Task: estimate the DFT-r2SCAN result for HfCo4Ge3 in I4/mmm (remark: doubtful: it relaxed to a cell whose proportions differ from the given one's by over 8%).
Answer: wavenumber of the lowest-lying optical phonon at the Brillouin zone centre (negative if imaginary) 106.3 1/cm

Task: estimate the PET-MAD-S 1.6 (machine-learned potential) result for CdScRhPt in F-43m.
Answer: wavenumber of the lowest-lying optical phonon at the Brillouin zone centre (negative if imaginary) 121.0 1/cm

Q: What does SevenNet-0 (machine-learned potential) give for IrCu3 in C2/m?
A: The wavenumber of the lowest-lying optical phonon at the Brillouin zone centre (negative if imaginary) is 101.6 1/cm.

Q: What does PET-MAD-S 1.6 (machine-learned potential) give for NaZnF3 in R3c?
A: The wavenumber of the lowest-lying optical phonon at the Brillouin zone centre (negative if imaginary) is 123.6 1/cm.

Q: What does PET-OMat-S (machine-learned potential) give for MgHg2S2Se in Cmc21?
A: The wavenumber of the lowest-lying optical phonon at the Brillouin zone centre (negative if imaginary) is 27.32 1/cm.

Q: What does PET-MAD-S 1.6 (machine-learned potential) give for ordered Sn1.5Ge0.5C5 in R3m?
A: The wavenumber of the lowest-lying optical phonon at the Brillouin zone centre (negative if imaginary) is 25.61 1/cm.

Task: estimate the r2SCAN+D3(BJ) result for C6H12N2S4 in P-1 (at 2 GPa).
Answer: wavenumber of the lowest-lying optical phonon at the Brillouin zone centre (negative if imaginary) 84.08 1/cm

Q: What does rVV10 give for V4TiSSe9 in P3m1?
A: The wavenumber of the lowest-lying optical phonon at the Brillouin zone centre (negative if imaginary) is 16.48 1/cm.

Q: What does PET-MAD-S 1.6+D3(BJ) (machine-learned potential) give for C14H30Cl2N4O8 in P1 (remark: doubtful: the cell isn't fully relaxed)?
A: The wavenumber of the lowest-lying optical phonon at the Brillouin zone centre (negative if imaginary) is 29.93 1/cm.

Task: estimate the DFT (LDA) result for FeCo2Ni in I-4m2.
Answer: wavenumber of the lowest-lying optical phonon at the Brillouin zone centre (negative if imaginary) 215.0 1/cm

Task: estimate the DFT (LDA) result for lithium aluminum disulfide in I-42d.
Answer: wavenumber of the lowest-lying optical phonon at the Brillouin zone centre (negative if imaginary) 128.1 1/cm

Q: What does PET-OMat-S+D3(BJ) (machine-learned potential) give for YAgSe2 in P-421m?
A: The wavenumber of the lowest-lying optical phonon at the Brillouin zone centre (negative if imaginary) is 43.68 1/cm.